Simulation summary

compound; case; theory; remark; phonon thermal conductivity degradation (T = 300 K) [%]; defect-induced thermal resistivity at 300 K [m K/kW]
zinc-blende Ge0.5Si0.5; Au interstitial (Au(i)), modeled as ordered, q = +1 defects at 1E20/cm³, no phonon scattering by electrons or holes; HSE06 (partly with r2SCAN force constants) + T-matrix and Boltzmann transport; "the same calculation in r2SCAN missed its lab check on dopants that give free carriers; may not be converged in the phonon mesh; the real, disordered material conducts heat much less well; rough, as an atom is too loosely held to be harmonic"; 78; 27